Simulation summary

Formula, Symmetry, Case, Theory, Density of states within about 0.4 eV of the Fermi level [states/eV per atom]
MgTiRh4Zn2, P4/mmm, "neutral Rh-on-Mg antisite, 32-atom cell", DFT-r2SCAN, 0.488
In₅LaY₄, "P4/mmm, No. 123", "point defect Hf_Y (site 1 of 2), substitution level 1/16", DFT-HSE06, 0.469